Calculated properties

Compound; Space group; System; Theory; Remark; Result
Hf0.5Zr0.5O2 (polar orthorhombic Pca2₁) doped with Mg on 6.25% of the cation sublattice and charge-balanced by vacancies on 3.12% of O sites; -; (001) thin film under +2% epitaxial strain, equal biaxial, one Hf15Zr15Mg2O62 SQS supercell, single-domain, Cartesian 1 along the longest lattice vector of the polar cell, 3 along +P with fluorite as the zero of polarization; LDA; not checked against measurements; "elastic tensor component C44 73 GPa; elastic tensor component C55 71 GPa; elastic tensor component C66 93 GPa"
bare anatase TiO2(101); -; F atom (bonded to Ti of the surface) of reacted MoF6 (split into F5Mo (on O and Ti) and F (on Ti)), coverage 0.86 per nm²; r2SCAN ΔSCF on r2SCAN+rVV10 geometries; "its lab check passed, but had no case like this; other products may be lower"; BE(F 1s) relative to E_vac of the surface prior to adsorption (single-line experimental calibration) 689.46 eV
bare Ru(0001) slab; -; "F atom (bonded to W, and to Ru of the surface; F-W 1.99 Å, F-surface Ru 2.25 Å; one of 3 alike) of intact adsorbed WF6, adsorbate coverage of 0.99 per nm²"; r2SCAN on r2SCAN+rVV10 geometries; -; "atoms-in-molecules (AIM) charge on F in the ground state -0.66 e; Bader atomic charge q(F) in the core-hole final state, hole charge counted -0.03 e; Bader electron gain ΔN of the adsorbate in response to core ionization (overestimates the transferred charge) 0.59; initial-state F 1s CLS range over like atoms (max − min) 0.57 eV"
orthorhombic disilicon dinitride oxide; Cmc21; Si vacancy (VSi), charge -3, spin 1/2, about C1 symmetry, nucleus: N with 2 Si at 1.63 Å, 3.0 Å from the atom with the most spin; r2SCAN on HSE06 geometries; in a test radical the isotropic part was over 25% off the all-electron value; "a_iso(¹⁴N) 13.1 MHz; axial part b of the ¹⁴N hyperfine interaction (A∥ = a_iso + 2b) 2.03 MHz"